formula  method  shortest Hf–N bond length between adsorbate and surface [Å]  minimum Hf(ads)-Hf(surf) bond distance [Å]  shortest C–Hf bond length between adsorbate and surface [Å]  shortest H–Hf bond length between adsorbate and surface [Å]  shortest O–Hf bond length between adsorbate and surface [Å]  max. Hf-C bond length (adsorbate) [Å]
Hf(CH3O)(MeCp)2 adsorbed on Hf/N-terminated HfN(100)  rev-vdW-DF2  2.39  3.36  2.60  2.23  2.12  2.68